We ran r2SCAN+U+rVV10 on CrOBr (chromium oxybromide) (Pmmn) and found that its C44 is 12.7 GPa, its C55 is 16.1 GPa and its C66 is 55.8 GPa.
We ran DFT (r2SCAN) on La2NCl3 (Ibam) and found that its C44 is 3.0 GPa, its C55 is 7.9 GPa and its C66 is 28.4 GPa.
We ran DFT (r2SCAN) on NiCu3 (R-3m) and found that its C11 is 303 GPa, its C12 is 129 GPa, its C13 is 106 GPa, its C33 is 319 GPa, its C44 is 57.4 GPa and its C14 is 32.3 GPa.
We ran r2SCAN+rVV10 on InAlSe3 (Cmc2_1) and found that its C44 is 3.5 GPa, its C55 is 24.6 GPa and its C66 is 12.9 GPa.
We ran DFT (r2SCAN) on HfAgAu4 (C2/m) and found that its C11 is 230 GPa, its C12 is 127 GPa, its C13 is 72.8 GPa, its C22 is 245 GPa, its C23 is 120 GPa and its C33 is 220 GPa.
When Ru5Pt (P-62m) is calculated with DFT (r2SCAN), the C11 is 588 GPa, the C12 is 200 GPa, the C13 is 183 GPa, the C33 is 661 GPa and the C44 is 137 GPa.
When Mg6PtAu2 (Immm) is calculated with DFT (r2SCAN), the C44 is 13.7 GPa, the C55 is 21.2 GPa and the C66 is 14.2 GPa.
When Sc4Ir5In (P4/mmm) is calculated with DFT (r2SCAN), the C11 is 263 GPa, the C12 is 161 GPa, the C13 is 130 GPa, the C33 is 294 GPa, the C44 is 94.3 GPa and the C66 is 100 GPa.
We ran DFT (r2SCAN) on La8In3 (C2/m) and found that its C46 is -2.9 GPa.
When Ca3Mg2Al4 (C2/m) is calculated with DFT (r2SCAN), the C11 is 72.0 GPa, the C12 is 27.5 GPa, the C13 is 19.8 GPa, the C22 is 103 GPa, the C23 is 19.4 GPa and the C33 is 90.9 GPa.
We ran DFT (r2SCAN) on La3CuO (Pnma) and found that its C11 is 99.2 GPa, its C12 is 48.3 GPa, its C13 is 48.9 GPa, its C22 is 90.4 GPa, its C23 is 42.8 GPa and its C33 is 103 GPa.
We ran r2SCAN+U on BaLaNiNbO6 (P1) and found that its C24 is -5.5 GPa, its C25 is 1.6 GPa, its C26 is 5.1 GPa, its C34 is -9.1 GPa, its C35 is 1.5 GPa and its C36 is -4.0 GPa.
We ran DFT (r2SCAN) on Zr6C2NS3 (C2/m) and found that its C44 is 110 GPa, its C55 is 109 GPa, its C66 is 91.4 GPa, its C15 is -28.9 GPa, its C25 is 29.3 GPa and its C35 is 0.7 GPa.
When C10H8O3 (P-1) is calculated with r2SCAN+rVV10, the C44 is 8.7 GPa, the C55 is 5.0 GPa, the C66 is 7.0 GPa, the C14 is 0.2 GPa, the C15 is 1.6 GPa and the C16 is -1.4 GPa.
We ran DFT (r2SCAN) on CoZn2 (Cmcm) and found that its C11 is 268 GPa, its C12 is 83.1 GPa, its C13 is 63.2 GPa, its C22 is 226 GPa, its C23 is 82.4 GPa and its C33 is 257 GPa.
When C10H10F4N3NbO (Cc) is calculated with r2SCAN+rVV10, the C46 is -2.5 GPa.